Simulation summary

## tetragonal (P42/nmc) HfO2 with Y on 12.5% of the cation sites and compensating vacancies on 3.12% of the O sites, clamped to the polar phase's (001) plane at -2% biaxial strain, in its own lowest orientation, one quasi-random Hf28Y4O62 cell
r²SCAN+rVV10 results
remark: the tetragonal cell is distorted, and is tetragonal only on average
effective coordination number (ECN) of Y: 7.6
mean bond length around Y: 2.314 angstrom
effective coordination number (ECN) of Hf: 6.7
mean bond length around Hf: 2.126 angstrom
effective coordination number (ECN) of O: 3.5
mean bond length around O: 2.144 angstrom

## perovskite-type BaTiO3 in which yttrium replaces 1 of the barium atoms and aluminum replaces 1 of the titanium atoms in 8 formula units, one quasi-random cell, stress-free, space group Cm
r²SCAN+rVV10 results
remark: not checked against measurements
ECN of Y: 6.8
largest deviation of Y from its ideal lattice site: 0.53 angstrom
mean bond distance around Ti: 1.957 angstrom
shortest nearest-neighbour bond length at Ti sites: 1.830 angstrom
ECN of Ti: 5.5
largest deviation of Ti from its ideal lattice site: 0.19 angstrom

## antipolar orthorhombic (Pbca) HfO2 doped with 6.25 cat.% Y, charge-compensated by oxygen vacancies on 1.56% of the O sites, clamped to the polar phase's (001) plane at +3% biaxial strain, in its own lowest orientation, one quasi-random Hf30Y2O63 cell
r²SCAN+rVV10 results
effective coordination number (ECN) of Y: 6.9
mean bond length around Y: 2.312 angstrom
effective coordination number (ECN) of Hf: 6.6
mean bond length around Hf: 2.146 angstrom
effective coordination number (ECN) of O: 3.4
mean bond length around O: 2.151 angstrom

## HfO2:Y,V (3.12 and 3.12 cat%, respectively) in the monoclinic P21/c phase, stress-free, one quasi-random Hf30YVO64 cell
r²SCAN+rVV10 results
effective coordination number (ECN) of Y: 6.8
mean bond length around Y: 2.243 angstrom
effective coordination number (ECN) of Hf: 6.7
mean bond length around Hf: 2.125 angstrom
effective coordination number (ECN) of V: 4.4
mean bond length around V: 1.862 angstrom

## polar orthorhombic (Pca21) Hf0.5Zr0.5O2 with Y on 9.38% of the cation sites and V on 9.38% of the cation sites, stress-free, one quasi-random Hf13Zr13Y3V3O64 cell
r²SCAN+rVV10 results
remark: the polar phase is strongly distorted
effective coordination number (ECN) of Y: 6.6
mean bond length around Y: 2.268 angstrom
effective coordination number (ECN) of Hf: 6.2
mean bond length around Hf: 2.109 angstrom
effective coordination number (ECN) of Zr: 6.3
mean bond length around Zr: 2.130 angstrom